Calculated properties

C5H4BrNO3 (Pna2_1) by r2SCAN+rVV10 -> heat of formation -0.16 eV/atom
RhRuTaO6 (P42nm) by r²SCAN -> modulus of the Ru atomic spin moment with SO coupling 0.99 μB
Hf10NbAlSb4 (I422) by r²SCAN -> colour parameter L* 76, CIELAB a* 1, CIELAB b* 3, C*_ab 3
Cu2MgO4 (Cmcm) by HSE06 -> calculated smallest direct gap 1.94 eV